DFT results

Calculations on an In atom (bonded to 5 O at 2.05 to 2.39 Å) in amorphous In2O3 (sample 6, generated by quenching, no defect introduced) with HSE06 on r²SCAN geometries (remark: such values missed their lab check, which had only other elements; a learned potential made the glass) yield a ¹¹⁵In quadrupole coupling C_Q (eQV_zz/h) of -318 MHz.
Calculations on the surface reaction AlH(CH3)2(ads) → Al(CH3)2(ads) + H(ads) on Al/Co-terminated CoAl(110) initially covered with CH2CHCH2 at 3.3 per nm² (simulation cell of 0.91 nm² in the surface plane) with rev-vdW-DF2 (remark: this method missed its lab check on clean surfaces' barriers) yield an activation barrier relative to the adsorbed reactant of 0.18 eV, a reverse activation energy relative to the separately adsorbed products of 0.43 eV, a transition-state level on the energy profile, with the gas-phase reactant as zero of -2.21 eV and a change in transition-state energy from the clean surface, with both energies relative to the gas of 0.32 eV.
Calculations on a free-standing (001) film of 6 cation layers cut from antipolar orthorhombic (Pbca) ZrO2 (indexed on a 10.1 × 5.3 × 5.1 Å cell, bare, doped with 1 Sr for Zr and 1 O vacancy per 53 Å² cell, dopants in the second cation layer) with PBEsol on r²SCAN+rVV10 geometries (remark: the same calculation in r2SCAN+rVV10 missed its lab check; includes a lasting rearrangement of the host; the doped film is only metastable with the dopants in the middle; includes a rearrangement of a face with the dopants in the middle) yield a dopant segregation energy referenced to the mid-film site, negative when segregation is favored of -1.102 eV per Sr.
Calculations on the reaction N-H* + Al(OiPr)3 → N-Al(OiPr)2* + iPrOH (first ligand exchange) on β-Si3N4(0001) functionalized with 6.0 NH2 and 6.0 NH per square nanometer (periodic cell with a 1.50 nm² cross section) with r²SCAN+rVV10 yield a ΔZPE (adsorbed reactants → transition state) of -0.13 eV, a zero-point correction to E_TS − E(separated reactants) of -0.09 eV, a ΔZPE of adsorption prior to reaction of 0.04 eV and a ΔZPE (separated reactants → separated products) of -0.01 eV.
Calculations on an N atom (in C8H18N2W; bonded to C and W, and to Ga of the surface) of the adsorbed product of the step O-H* + O-W(NtBu)2(NMe2)* → (O)2W(NtBu)2* + HNMe2 (earlier: W(NtBu)2(NMe2)2 binds at O-H and loses NMe2 as HNMe2) on a-InGaZnO4 (6.9 OH/nm²) (surface coverage 0.86 nm⁻²) with HSE06 ΔSCF on r²SCAN+rVV10 geometries (remark: its lab check passed, but had no case like this; one small patch, and a learned potential made the glass; the surface is metastable, as it has a lower form; the product may have lower forms) yield an E_B(N 1s) (adsorbate-free surface E_vac = 0, calibrated to one experimental line) of 402.54 eV.
Calculations on an extra C atom in amorphous Ti47N33O20 (in one cell, at the highest saddle of the easiest endless path, with nearby atoms N 1.38, Ti 1.97, Ti 1.98, Ti 2.02 Å away, without zero-point energy) with PBEsol on rescaled r²SCAN geometries (remark: not checked against measurements; an unconverged hop may be higher; for H in metallic glasses such barriers are mostly above the measured ones; a learned potential made the glass) yield an activation energy of permeability per atom relative to diamond of 3.45 eV.
Calculations on a surface O atom (bonded to H and 2 Zr; 0.1 Å above the adsorbate-free surface's top heavy atom) beside reacted SiMe3(OH) (split into C3H9OSi (on Zr) and H (on O)) on ZrO2(-111) (monoclinic, clean surface) (surface coverage 0.75 nm⁻²) with r²SCAN+rVV10 (remark: other products may be lower) yield a d(O–H) of 0.97 Å, a shortest O-Zr bond distance of 2.17 Å and a longest O–Zr bond length of 2.23 Å.
Calculations on a C atom (bonded to 2 N, and to Ti of the surface) of intact adsorbed 1,3-dimethylimidazol-2-ylidene on hydroxylated anatase TiO2(001), with 4.7 terminal OH per nm² (coverage 0.78 per nm²) with r²SCAN on r²SCAN+rVV10 geometries (remark: the real surface's full reconstruction is left out; at best metastable, as a reacted form is lower) yield a C Bader charge (ground state) of 0.77 e, a final-state Bader charge of C, including the core-hole charge of -0.09 e and a number of electrons gained by the adsorbate on core-hole formation from Bader analysis, which overestimates the charge transfer of 0.23.